Within DFT-PBEsol, Mn diffusion along the Σ7 (21-30)[0001] symmetric tilt grain boundary in hcp Ru (remark: the same calculation in r2SCAN missed its lab check) is found to have a migration barrier of the pair of substitutional Mn and a vacancy on Ru sites (along [0001]) of 1.55 eV, a migration barrier of the pair of substitutional Mn and a vacancy on Ru sites (along [4-510]) of 2.52 eV and a migration barrier of the Mn interstitial or interstitialcy (along [0001]) of 1.67 eV.